Crystal  Case  Functional  Remark  Arrhenius activation energy of the gaseous product's desorption step, 250 °C [eV]  log10[k_des(product) (s⁻¹)] at 250 °C
a-SiO2 slab with 4.1 surface OH per nm²  reaction [C4H10O3P]* + Mo(CO)6 → [C4H10O3P]Mo(CO)5* + CO at a full inhibitor layer of butylphosphonic acid (bound by BuPO3H2 + OH* → PC4H10O3* + H2O; 3.4 per nm²), less one molecule per cell,, in-plane cell area 1.45 nm², pressure of the gas 10 Pa  transition-state theory on optB88-vdW//r2SCAN+rVV10  not checked against measurements; one patch of a glass that a learned potential made; the separated products may be too high; the slab has a lower form; with estimated vibrations  0.16  12.0